[HISS] Y5Sc4Rh4 in I4/m: electronic density of states near the Fermi level (within about 0.4 eV) = 0.667 states/eV per atom
[DFT-r2SCAN] FeAcNaH₆ in P3m1, neutral V_H (site 2 of 2), calculated in a cell of 27 atoms: cell spin magnetic moment = 1 μB
[DFT-HSE06] SnCaO₃ (1 0 0) in Pnma, film 8.5 angstroms in thickness: calculated smallest direct gap = 3.203 eV
[MACE-MPA-0 (machine-learned potential)] Pt₂SrO₆ in P3̄1m, neutral V_O, 27-atom supercell, referenced to the pure elements: formation enthalpy = 2.38 eV
[BEEF-vdW] NbZrHf₂N₃ (112̄0) in R3m, film 6.3 angstroms in thickness: electronic density of states near the Fermi level (within about 0.2 eV) = 0.589 states/eV per atom
[r2SCAN-L] Sn₃Ir₂Ti₃ in P6̄2m: electronic density of states near the Fermi level (within about 0.4 eV) = 0.735 states/eV per atom
[DFT-PBEsol] BaIrSbO6 in P312, (11-20) surface, 10.6 Å film: surface energy γ = 0.84 J m-2
[AM05] Pt₂La₃Si₄ in C2/m, neutral Siᵢ, 27-atom supercell, referenced to the pure elements (remark: doubtful: it includes the strain energy of another functional's geometry): formation enthalpy = 0.88 eV
[DFT-PBEsol] Hf3Si2 in P4/mbm, (101) surface, 6.4 Å film: electronic density of states near the Fermi level (within about 0.2 eV) = 0.872 states/eV per atom
[BLYP] ZrAg₃NaSe₄ in P4̄3m: bulk modulus B = 24 GPa
[DFT-r2SCAN] Cu₂AuSiS₄ in I4̄2m, neutral V_Si, calculated in a cell of 32 atoms: average displacement of first-nearest-neighbor atoms away from the defect site = -0.110 Å, maximum change in position of a host atom = 0.463 Å
[DFT-PBEsol] MgCa₂S₃ in P3̄m1, P_S (next to 6 Ca), 1 in every 12 substituted (remark: doubtful: the moment doesn't fit the electron count, so bands are partly filled on this k-mesh): calculated largest gap near EF = 1.709 eV, calculated energy separation between the highest filled and lowest empty states = 0.000 eV